Compound	Space group	Functional	Volumetric mass density [g cm⁻³]	Energy above the lowest-energy combination of other phases [meV per atom]	Atomization energy per atom [eV atom⁻¹]
LiNa₂Sb	F4̄3m	r²SCAN+rVV10	3.20	34	2.26
Ca2HfO4	Pbca	r2SCAN	5.58	37	6.63